We ran RPBE on the (110) cubic Mn2FeSi surface (F-43m, #216) and found that its E_ads of NH3 (RPBE) is -0.45 eV.